Computed values

When TaCo4Au (F-43m) is calculated with GGA-PBEsol (remark: without LO-TO splitting), the highest-frequency Γ mode without LO–TO splitting is 393 cm⁻¹.
When BaSrO4 (C2/m) is calculated with AM05, the bulk modulus B_0 is 78 GPa.
When SnCu6 (R-3m) is calculated with BEEF-vdW, the DOS within ~0.2 eV of E_F is 0.300 states/eV per atom.
When Al4Zn3LiCa2 (P-4m2) is calculated with HSE12s, the calculated VBM–CBM gap is 0.00 eV.